Compound & Space group & System & Method & Remark & Result \\
\hline
Cu2SiSeTe2 & #36 & (1 0 0) facet, thickness t = 12.2 Å & HSE06 & - & surface energy γ 0.1 J/m^2 \\
Cu5Pt3Ni6 & Cm & - & r2SCAN & doubtful & V/N 12 Å^3/atom \\